DFT results

crystal  space group  system  theory  result
S2 Se2 Sn1 Zr1  Cc  neutral missing Se atom (next to 2 Sn and 1 Zr), 24-atom simulation cell, with respect to the elemental phases  r²SCAN  formation enthalpy 1.13 eV
titanium cobalt phosphide TiCoP  Pnma  -  HSE06  DOS near EF (about ±0.4 eV) 0.218 states/eV per atom